Relaxed structures from a DFT study of Ta substituting for Al at the coincidence interface of RuAl(110) with O-terminated α-quartz SiO2(0001)

They can include metastable forms and reference structures, such as a clean host or a free molecule. Learned potentials proposed many of the starting structures, and made any amorphous part.

A slab (Al65O72Ru66Si30Ta, net moment 1.9 μB), relaxed in r2SCAN with the first 38 atoms held:
234
Lattice="0 8.4365 0 -14.9137 0 0 0 0 36.77" pbc="T T F"
Si -7.204 1.386 15.148
Si -12.244 1.448 15.185
Si -4.684 5.603 15.159
Si -9.737 5.685 15.162
Si -14.626 5.866 15.25
Si -2.287 1.564 15.309
O -5.94 1.934 15.997
O -3.353 5.96 16.013
O -13.342 0.714 16.137
O -10.944 1.733 16.104
O -10.786 4.905 16.141
O -5.75 5.009 16.231
O -13.321 6.007 16.181
O -8.534 6.11 16.173
O -8.107 0.61 16.287
O -1.005 1.626 16.315
O -3.445 1.168 16.419
O -0.766 5.387 16.441
Al -2.356 5.418 17.439
Al -5.171 1.172 17.478
Al -14.395 1.254 17.497
Ru -10.044 3.383 17.598
Ru -6.549 3.363 17.613
Al -11.093 0.989 17.743
Al -8.234 5.227 17.739
Al -11.251 5.661 17.727
Ru -9.485 7.542 17.656
Ru -12.856 7.611 17.681
Ru -3.693 7.573 17.708
Al -8.305 1.555 17.815
Ru -0.801 3.388 17.809
Al -14.129 5.356 17.78
Ru -6.838 7.683 17.772
Al -2.236 1.227 17.909
Ru -3.743 3.349 17.896
Al -5.337 5.646 17.859
Ru -0.823 7.485 17.901
Ru -12.723 3.238 17.984
O -13.851 2.837 6.516
O -3.941 2.79 6.52
O -1.364 6.989 6.504
O -8.908 2.719 6.586
O -11.407 6.955 6.597
O -6.419 6.983 6.592
O -14.808 1.983 7.496
O -4.861 2.013 7.595
O -12.311 6.101 7.625
O -2.322 6.217 7.551
O -9.785 1.903 7.669
O -7.321 6.193 7.673
Si -13.895 3.189 8.093
Si -8.886 3.175 8.137
Si -3.904 3.239 8.072
Si -6.386 7.439 8.143
Si -1.371 7.437 8.057
Si -11.424 7.354 8.165
O -2.025 0.365 8.55
O -9.603 4.502 8.648
O -4.53 4.609 8.582
O -12.162 0.228 8.693
O -7.047 0.356 8.651
O -14.597 4.505 8.654
O -2.671 2.876 9.044
O -12.682 2.798 9.082
O -7.62 2.884 9.1
O -10.179 7.028 9.141
O -5.139 7.108 9.112
O -0.159 7.074 9.058
Si -2.125 1.498 9.686
Si -14.58 5.692 9.739
Si -4.608 5.716 9.746
Si -12.166 1.428 9.768
Si -7.103 1.506 9.776
Si -9.632 5.643 9.783
O -10.679 1.66 10.346
O -13.099 5.896 10.349
O -5.652 1.749 10.45
O -0.685 1.807 10.356
O -8.163 5.869 10.413
O -3.164 5.987 10.425
O -3.145 0.979 10.832
O -8.157 1.052 10.916
O -5.643 5.191 10.874
O -13.168 1.052 10.992
O -10.643 5.183 10.966
O -0.664 5.325 10.96
Si -4.582 1.187 11.531
Si -9.64 1.252 11.515
Si -7.1 5.386 11.537
Si -14.645 1.338 11.578
Si -12.116 5.461 11.561
Si -2.138 5.507 11.582
O -5.074 8.215 12.142
O -0.335 0.001 12.245
O -7.547 3.987 12.211
O -2.607 4.08 12.176
O -10.072 8.299 12.212
O -12.646 4.135 12.306
O -9.653 2.456 12.591
O -12.094 6.667 12.632
O -4.42 2.253 12.74
O -14.619 2.487 12.718
O -7.03 6.534 12.671
O -2.111 6.602 12.781
Si -8.616 3.459 13.312
Si -3.534 3.455 13.337
Si -6.039 7.633 13.307
Si -11.106 7.738 13.32
Si -13.642 3.555 13.438
Si -1.216 7.782 13.425
O -6.903 0.408 13.913
O -11.974 0.524 13.895
O -4.506 4.581 13.928
O -9.375 4.741 13.912
O -14.522 4.74 14.098
O -2.161 0.431 14.164
O -7.92 2.687 14.529
O -5.181 6.995 14.503
O -10.321 7.053 14.541
O -12.828 2.853 14.633
O -2.597 2.951 14.567
O -0.221 7.22 14.565
Ru -12.731 1.353 19.648
Ru -6.72 1.247 19.702
Ru -3.725 5.441 19.713
Ru -9.724 5.493 19.738
Ru -0.831 5.542 19.742
Ru -0.733 1.233 19.795
Ru -9.74 1.259 19.777
Ru -3.825 1.293 19.782
Al -8.245 3.376 19.759
Ru -12.699 5.441 19.759
Ru -6.783 5.499 19.777
Al -11.221 7.583 19.753
Al -5.241 7.583 19.804
Al -14.318 3.423 19.93
Al -11.103 3.402 19.915
Al -5.33 3.402 19.852
Al -2.228 3.351 19.895
Al -14.137 7.593 19.854
Al -8.261 7.599 19.86
Al -2.346 7.638 19.878
Al -8.214 1.246 21.876
Al -14.182 1.266 21.912
Al -11.239 1.28 21.891
Al -5.293 1.277 21.913
Al -2.285 1.259 21.894
Ru -12.71 3.381 21.926
Ru -9.692 3.366 21.946
Ru -6.785 3.383 21.9
Ru -3.779 3.37 21.918
Al -14.216 5.491 21.891
Al -11.204 5.476 21.899
Al -8.257 5.507 21.904
Al -5.249 5.476 21.876
Al -2.293 5.491 21.914
Ru -12.692 7.592 21.894
Ru -9.752 7.602 21.912
Ru -6.742 7.588 21.924
Ru -3.789 7.596 21.919
Ru -0.779 7.594 21.911
Ru -0.797 3.374 21.971
Ru -12.718 1.246 24.023
Ru -9.723 1.276 24.02
Ru -6.761 1.262 24.03
Ru -3.773 1.266 24.011
Ru -0.788 1.262 24.008
Al -14.166 3.373 24.035
Al -11.235 3.374 24.03
Al -5.296 3.372 24.007
Al -2.298 3.375 24.032
Ru -12.723 5.501 24.015
Ru -9.727 5.472 24.034
Ru -6.748 5.489 24.017
Ru -3.782 5.486 24.014
Ru -0.785 5.487 24.01
Al -14.216 7.593 24.022
Al -11.219 7.592 24.026
Al -8.266 7.591 24.033
Al -5.25 7.596 24.027
Al -2.271 7.591 24.022
Al -8.219 3.378 24.055
Al -11.225 1.262 26.032
Al -11.236 5.488 26.032
Al -8.237 1.244 26.098
Al -14.234 1.287 26.097
Al -5.251 1.268 26.123
Al -2.272 1.252 26.102
Ru -3.817 3.376 26.091
Ru -0.763 3.376 26.104
Al -14.23 5.463 26.097
Al -8.226 5.506 26.094
Al -5.256 5.482 26.125
Al -2.273 5.498 26.102
Ru -6.738 7.595 26.141
Ru -3.745 7.592 26.134
Ru -12.634 3.374 26.249
Ru -6.818 3.374 26.225
Ru -12.781 7.594 26.244
Ru -0.738 7.593 26.189
Ru -9.691 3.377 26.262
Ru -9.801 7.591 26.277
Al -2.301 3.374 27.985
Ru -9.808 1.21 28.149
Ru -12.678 1.332 28.136
Ru -12.68 5.417 28.138
Ru -9.807 5.54 28.144
Al -14.326 3.373 28.223
Al -5.208 3.375 28.188
Al -5.199 7.593 28.172
Al -2.236 7.593 28.242
Ru -6.748 1.301 28.272
Ru -3.73 1.267 28.324
Ru -0.812 1.261 28.288
Ru -6.748 5.449 28.273
Ru -3.729 5.482 28.325
Ru -0.811 5.487 28.288
Ru -14.12 7.593 28.449
Ta -8.142 7.593 28.355
Ru -11.011 3.376 28.489
Ru -8.396 3.374 28.486
Ru -11.525 7.591 28.524
Al -5.249 1.245 30.149
Al -5.25 5.505 30.149
Al -14.121 1.133 30.156
Al -8.365 1.397 30.212
Al -2.226 1.983 30.228
Ru -12.816 3.374 30.224
Al -2.223 4.762 30.228
Al -8.367 5.351 30.21
Al -14.123 5.615 30.157
Al -11.254 1.321 30.28
Al -11.254 5.427 30.28
Ru -9.778 7.592 30.281

A slab (Al65O72Ru66Si30Ta, net moment 1.5 μB), relaxed in r2SCAN with the first 38 atoms held:
234
Lattice="0 8.4365 0 -14.9137 0 0 0 0 36.77" pbc="T T F"
Si -7.204 1.386 15.148
Si -12.244 1.448 15.185
Si -4.684 5.603 15.159
Si -9.737 5.685 15.162
Si -14.626 5.866 15.25
Si -2.287 1.564 15.309
O -5.94 1.934 15.997
O -3.353 5.96 16.013
O -13.342 0.714 16.137
O -10.944 1.733 16.104
O -10.786 4.905 16.141
O -5.75 5.009 16.231
O -13.321 6.007 16.181
O -8.534 6.11 16.173
O -8.107 0.61 16.287
O -1.005 1.626 16.315
O -3.445 1.168 16.419
O -0.766 5.387 16.441
Al -2.356 5.418 17.439
Al -5.171 1.172 17.478
Al -14.395 1.254 17.497
Ru -10.044 3.383 17.598
Ru -6.549 3.363 17.613
Al -11.093 0.989 17.743
Al -8.234 5.227 17.739
Al -11.251 5.661 17.727
Ru -9.485 7.542 17.656
Ru -12.856 7.611 17.681
Ru -3.693 7.573 17.708
Al -8.305 1.555 17.815
Ru -0.801 3.388 17.809
Al -14.129 5.356 17.78
Ru -6.838 7.683 17.772
Al -2.236 1.227 17.909
Ru -3.743 3.349 17.896
Al -5.337 5.646 17.859
Ru -0.823 7.485 17.901
Ru -12.723 3.238 17.984
O -13.851 2.838 6.516
O -3.94 2.79 6.52
O -1.364 6.989 6.505
O -8.907 2.72 6.586
O -11.407 6.955 6.597
O -6.419 6.984 6.592
O -14.808 1.983 7.497
O -4.861 2.013 7.595
O -12.311 6.102 7.625
O -2.321 6.217 7.552
O -9.785 1.904 7.669
O -7.321 6.194 7.673
Si -13.894 3.189 8.094
Si -8.885 3.176 8.137
Si -3.903 3.239 8.073
Si -6.386 7.439 8.143
Si -1.371 7.437 8.057
Si -11.424 7.354 8.165
O -2.024 0.366 8.55
O -9.603 4.502 8.648
O -4.53 4.609 8.583
O -12.162 0.229 8.694
O -7.047 0.356 8.652
O -14.597 4.506 8.655
O -2.671 2.876 9.045
O -12.681 2.799 9.082
O -7.62 2.885 9.101
O -10.179 7.028 9.141
O -5.139 7.108 9.113
O -0.158 7.074 9.058
Si -2.125 1.498 9.686
Si -14.579 5.692 9.74
Si -4.608 5.717 9.746
Si -12.166 1.428 9.769
Si -7.103 1.506 9.776
Si -9.632 5.644 9.784
O -10.678 1.66 10.346
O -13.098 5.897 10.349
O -0.685 1.807 10.356
O -8.163 5.87 10.413
O -3.164 5.987 10.425
O -5.651 1.749 10.45
O -3.145 0.978 10.832
O -8.156 1.051 10.916
O -5.642 5.191 10.875
O -13.168 1.052 10.992
O -10.643 5.183 10.966
O -0.664 5.326 10.961
Si -4.582 1.187 11.531
Si -9.639 1.252 11.516
Si -7.1 5.386 11.538
Si -14.644 1.339 11.579
Si -12.116 5.461 11.561
Si -2.138 5.507 11.582
O -5.074 8.215 12.142
O -0.335 0.001 12.245
O -7.546 3.987 12.211
O -2.606 4.08 12.176
O -10.072 8.299 12.213
O -12.646 4.135 12.306
O -9.653 2.457 12.591
O -12.094 6.667 12.632
O -4.42 2.252 12.74
O -14.619 2.487 12.719
O -7.03 6.534 12.672
O -2.111 6.602 12.781
Si -8.616 3.459 13.312
Si -3.534 3.455 13.337
Si -6.039 7.633 13.307
Si -11.106 7.738 13.32
Si -13.642 3.555 13.438
Si -1.216 7.783 13.425
O -6.902 0.408 13.913
O -11.974 0.524 13.895
O -4.506 4.581 13.928
O -9.375 4.741 13.912
O -14.522 4.74 14.098
O -2.161 0.431 14.164
O -7.92 2.687 14.529
O -5.181 6.995 14.502
O -10.321 7.053 14.541
O -12.827 2.853 14.633
O -2.597 2.951 14.567
O -0.221 7.22 14.566
Ru -12.731 1.353 19.648
Ru -6.72 1.246 19.701
Ru -3.725 5.442 19.713
Ru -9.724 5.491 19.738
Ru -0.832 5.541 19.741
Ru -0.732 1.231 19.794
Ru -9.74 1.258 19.776
Ru -3.824 1.29 19.783
Al -8.243 3.375 19.762
Al -5.327 3.4 19.849
Ru -12.698 5.439 19.759
Ru -6.782 5.498 19.777
Al -11.222 7.582 19.751
Al -5.241 7.583 19.806
Al -2.231 3.35 19.897
Al -14.319 3.421 19.928
Al -11.102 3.401 19.911
Al -14.134 7.592 19.852
Al -8.26 7.597 19.859
Al -2.348 7.637 19.881
Al -8.216 1.248 21.876
Al -14.181 1.266 21.912
Al -11.239 1.276 21.892
Al -5.292 1.272 21.914
Al -2.284 1.256 21.896
Ru -12.71 3.379 21.922
Ru -9.697 3.364 21.941
Ru -6.778 3.381 21.898
Ru -3.781 3.367 21.921
Al -14.214 5.487 21.892
Al -11.205 5.475 21.9
Al -8.258 5.501 21.903
Al -5.249 5.476 21.878
Al -2.293 5.489 21.916
Ru -12.692 7.59 21.897
Ru -9.753 7.6 21.907
Ru -6.744 7.586 21.924
Ru -3.792 7.593 21.923
Ru -0.773 7.591 21.906
Ru -0.796 3.372 21.97
Ru -12.717 1.241 24.027
Ru -9.726 1.277 24.019
Ru -6.761 1.255 24.031
Ru -3.774 1.254 24.02
Ru -0.784 1.263 24.009
Al -14.162 3.372 24.032
Al -11.239 3.372 24.021
Al -8.216 3.376 24.042
Al -5.294 3.371 24.007
Al -2.297 3.374 24.033
Ru -12.721 5.502 24.02
Ru -9.73 5.468 24.032
Ru -6.749 5.493 24.019
Ru -3.782 5.494 24.024
Ru -0.781 5.483 24.01
Al -14.221 7.591 24.026
Al -11.211 7.591 24.03
Al -8.275 7.589 24.024
Al -5.263 7.595 24.042
Al -2.253 7.59 24.002
Al -11.221 1.26 26.047
Al -11.231 5.486 26.048
Al -8.242 1.238 26.096
Al -14.233 1.279 26.1
Al -5.26 1.28 26.117
Al -2.261 1.261 26.099
Ru -3.808 3.374 26.1
Ru -0.748 3.374 26.104
Al -14.229 5.467 26.1
Al -8.231 5.509 26.092
Al -5.265 5.467 26.119
Al -2.261 5.485 26.099
Ru -12.628 3.372 26.245
Ru -9.692 3.376 26.237
Ru -6.824 3.373 26.206
Ru -12.776 7.592 26.24
Ru -6.747 7.593 26.181
Ru -3.74 7.591 26.163
Ru -0.753 7.591 26.204
Ru -9.815 7.589 26.258
Al -2.259 3.372 27.989
Ru -12.683 1.333 28.142
Al -5.247 3.374 28.145
Ru -12.685 5.413 28.144
Ru -9.775 1.193 28.16
Al -14.318 3.372 28.233
Ru -9.773 5.553 28.157
Ta -5.204 7.592 28.23
Ru -6.765 1.307 28.27
Ru -3.719 1.292 28.325
Ru -0.806 1.253 28.292
Ru -6.763 5.44 28.273
Ru -3.718 5.454 28.324
Ru -0.805 5.492 28.294
Al -8.162 7.592 28.283
Al -2.221 7.591 28.299
Ru -10.987 3.375 28.463
Ru -8.43 3.373 28.458
Ru -14.089 7.591 28.45
Ru -11.501 7.59 28.485
Al -14.124 1.181 30.16
Al -8.332 1.291 30.188
Al -5.259 1.476 30.173
Al -2.208 1.997 30.243
Ru -12.776 3.372 30.22
Al -2.21 4.747 30.242
Al -5.255 5.269 30.173
Al -8.333 5.453 30.188
Al -14.125 5.561 30.163
Ru -9.75 7.59 30.236
Al -11.233 1.297 30.276
Al -11.234 5.448 30.277

A slab (Al65O72Ru66Si30Ta, net moment 1.8 μB), relaxed in r2SCAN with the first 38 atoms held:
234
Lattice="0 8.4365 0 -14.9137 0 0 0 0 36.77" pbc="T T F"
Si -7.204 1.386 15.148
Si -12.244 1.448 15.185
Si -4.684 5.603 15.159
Si -9.737 5.685 15.162
Si -14.626 5.866 15.25
Si -2.287 1.564 15.309
O -5.94 1.934 15.997
O -3.353 5.96 16.013
O -13.342 0.714 16.137
O -10.944 1.733 16.104
O -10.786 4.905 16.141
O -5.75 5.009 16.231
O -13.321 6.007 16.181
O -8.534 6.11 16.173
O -8.107 0.61 16.287
O -1.005 1.626 16.315
O -3.445 1.168 16.419
O -0.766 5.387 16.441
Al -2.356 5.418 17.439
Al -5.171 1.172 17.478
Al -14.395 1.254 17.497
Ru -10.044 3.383 17.598
Ru -6.549 3.363 17.613
Al -11.093 0.989 17.743
Al -8.234 5.227 17.739
Al -11.251 5.661 17.727
Ru -9.485 7.542 17.656
Ru -12.856 7.611 17.681
Ru -3.693 7.573 17.708
Al -8.305 1.555 17.815
Ru -0.801 3.388 17.809
Al -14.129 5.356 17.78
Ru -6.838 7.683 17.772
Al -2.236 1.227 17.909
Ru -3.743 3.349 17.896
Al -5.337 5.646 17.859
Ru -0.823 7.485 17.901
Ru -12.723 3.238 17.984
O -13.851 2.837 6.517
O -3.94 2.79 6.521
O -1.363 6.989 6.505
O -8.908 2.719 6.586
O -11.407 6.956 6.597
O -6.42 6.984 6.592
O -14.807 1.983 7.498
O -4.862 2.014 7.595
O -12.311 6.102 7.625
O -2.321 6.218 7.552
O -9.786 1.904 7.67
O -7.322 6.194 7.674
Si -13.894 3.189 8.094
Si -8.886 3.176 8.138
Si -3.904 3.24 8.073
Si -6.387 7.439 8.143
Si -1.371 7.438 8.058
Si -11.425 7.354 8.166
O -2.024 0.366 8.549
O -9.603 4.502 8.649
O -4.53 4.61 8.582
O -12.162 0.229 8.694
O -7.047 0.357 8.651
O -14.597 4.506 8.655
O -2.671 2.877 9.046
O -12.681 2.799 9.083
O -7.621 2.885 9.101
O -10.18 7.028 9.142
O -5.139 7.108 9.113
O -0.159 7.075 9.059
Si -2.125 1.498 9.686
Si -14.579 5.693 9.74
Si -4.608 5.717 9.747
Si -12.166 1.428 9.769
Si -7.103 1.506 9.776
Si -9.632 5.644 9.784
O -10.678 1.659 10.346
O -13.098 5.897 10.349
O -0.686 1.807 10.356
O -8.163 5.87 10.413
O -3.164 5.987 10.425
O -5.652 1.749 10.451
O -3.145 0.978 10.831
O -8.156 1.051 10.916
O -5.643 5.191 10.875
O -13.168 1.053 10.992
O -10.644 5.183 10.966
O -0.664 5.325 10.961
Si -4.582 1.187 11.531
Si -9.639 1.251 11.516
Si -7.101 5.387 11.538
Si -14.645 1.339 11.579
Si -12.116 5.462 11.561
Si -2.138 5.507 11.582
O -5.074 8.215 12.142
O -0.335 0 12.245
O -7.547 3.987 12.211
O -2.606 4.08 12.176
O -10.072 8.299 12.213
O -12.647 4.135 12.306
O -9.653 2.456 12.591
O -12.094 6.667 12.632
O -4.419 2.252 12.74
O -14.619 2.487 12.719
O -7.03 6.534 12.672
O -2.111 6.602 12.781
Si -8.617 3.459 13.312
Si -3.534 3.455 13.337
Si -6.039 7.633 13.307
Si -11.106 7.738 13.321
Si -13.642 3.555 13.438
Si -1.216 7.783 13.425
O -6.902 0.408 13.913
O -11.974 0.524 13.895
O -4.506 4.581 13.928
O -9.375 4.741 13.912
O -14.522 4.74 14.098
O -2.16 0.431 14.164
O -7.92 2.687 14.529
O -5.181 6.995 14.503
O -10.321 7.054 14.541
O -12.827 2.853 14.633
O -2.597 2.951 14.567
O -0.221 7.22 14.566
Ru -12.732 1.354 19.649
Ru -6.721 1.249 19.7
Ru -3.725 5.443 19.712
Ru -9.725 5.493 19.736
Ru -0.83 5.544 19.741
Ru -0.732 1.233 19.794
Ru -9.741 1.259 19.776
Ru -3.823 1.293 19.783
Al -8.246 3.377 19.76
Al -5.327 3.402 19.849
Ru -12.699 5.442 19.759
Ru -6.783 5.5 19.776
Al -11.221 7.584 19.755
Al -5.24 7.585 19.803
Al -14.318 3.423 19.931
Al -11.104 3.403 19.914
Al -2.229 3.352 19.894
Al -14.136 7.594 19.856
Al -8.261 7.6 19.86
Al -2.347 7.639 19.881
Al -8.216 1.248 21.873
Al -14.183 1.267 21.915
Al -11.238 1.279 21.893
Al -5.292 1.277 21.909
Al -2.282 1.258 21.894
Ru -12.71 3.38 21.93
Ru -9.695 3.366 21.944
Ru -6.782 3.383 21.896
Ru -3.778 3.37 21.918
Al -14.218 5.491 21.89
Al -11.206 5.477 21.896
Al -8.259 5.505 21.898
Al -5.248 5.477 21.869
Al -2.287 5.493 21.909
Ru -12.692 7.592 21.899
Ru -9.75 7.603 21.913
Ru -6.741 7.589 21.925
Ru -3.792 7.597 21.924
Ru -0.778 7.595 21.913
Ru -0.795 3.374 21.973
Ru -12.717 1.243 24.03
Ru -9.726 1.278 24.018
Ru -6.76 1.265 24.019
Ru -3.773 1.266 24.007
Ru -0.787 1.264 24.013
Al -14.165 3.372 24.044
Al -11.237 3.373 24.034
Al -8.219 3.38 24.05
Al -5.295 3.374 24.003
Al -2.294 3.376 24.036
Ru -12.727 5.504 24.014
Ru -9.731 5.471 24.022
Ru -6.747 5.492 24.003
Ru -3.776 5.489 24.001
Ru -0.783 5.487 24.014
Al -14.222 7.595 24.027
Al -11.211 7.593 24.032
Al -8.265 7.592 24.041
Al -5.261 7.6 24.047
Al -2.267 7.593 24.024
Al -11.222 1.267 26.046
Al -11.246 5.481 26.023
Al -8.234 1.239 26.087
Al -14.231 1.287 26.104
Al -5.256 1.263 26.119
Al -2.274 1.258 26.103
Ru -3.819 3.376 26.086
Ru -0.759 3.378 26.114
Al -14.225 5.464 26.106
Al -8.23 5.517 26.07
Al -5.241 5.495 26.085
Al -2.28 5.497 26.102
Ru -3.735 7.599 26.135
Ru -6.816 3.384 26.205
Ru -12.775 7.596 26.248
Ru -6.751 7.594 26.161
Ru -0.735 7.592 26.209
Ru -12.637 3.372 26.26
Ru -9.686 3.383 26.251
Ru -9.825 7.584 26.268
Al -2.313 3.386 27.986
Ru -9.772 1.193 28.146
Ru -12.681 1.342 28.152
Ru -6.75 1.295 28.247
Al -5.237 3.375 28.175
Ru -12.67 5.411 28.156
Ru -6.744 5.463 28.246
Ru -9.763 5.552 28.155
Al -5.216 7.601 28.171
Ru -3.733 1.272 28.33
Ru -0.815 1.254 28.28
Al -14.331 3.379 28.252
Ru -3.771 5.487 28.326
Ru -0.822 5.495 28.28
Al -8.12 7.608 28.267
Al -2.261 7.589 28.26
Ru -10.961 3.374 28.52
Ru -8.382 3.367 28.498
Ru -14.087 7.596 28.453
Ru -11.491 7.601 28.486
Al -5.28 1.28 30.136
Ta -8.295 5.348 30.137
Al -14.146 1.221 30.154
Al -8.327 1.342 30.17
Al -2.217 1.992 30.224
Ru -12.754 3.387 30.227
Al -2.274 4.794 30.214
Al -14.152 5.549 30.152
Al -5.291 5.453 30.22
Ru -9.688 7.584 30.221
Al -11.235 1.262 30.286
Al -11.255 5.519 30.301
